| formula | space group | case | method | remark | result |
|---|---|---|---|---|---|
| Pt2B (010) surface | No. 70 | 4.3 Å thick | MS1 | doubtful: it includes the strain energy of another functional's geometry | surface formation energy 1.8 J/m^2 |
| PuPt2Si2 (100) surface | No. 129 | 6.3 Å thick | SOGGA | not the ground state | workfunction 4.1 eV |